Simulation summary

According to transition-state theory on RPBE//r²SCAN+rVV10, the etch step (*Ge)(*Si)(*SiH)SiF + HF(g) → (*Ge)(*Si)SiF2 + *SiH2 (HF breaking the Si-Si dimer bond; Ge in place of one of the site's Si neighbours) on (2×1) Si(100) with H on every dimer atom, one each (1.18 nm² cell) (remark: r2SCAN+rVV10 missed its lab check on barriers) has a log10 of the rate per empty site in s⁻¹ for gas-phase reactant at 1 Torr crossing the barrier at 25 °C of -20.1, a log10 of the rate per empty site in s⁻¹ for gas-phase reactant at 1 Torr crossing the barrier at 250 °C of -10.1 and a log10 of the rate per empty site in s⁻¹ for gas-phase reactant at 1 Torr crossing the barrier at 600 °C of -4.7.